La4Te7 (Cmm2), I substituting for Te (5-fold site), 1 in 21 by DFT-r2SCAN (remark: doubtful) -> substitution energy 0.07 eV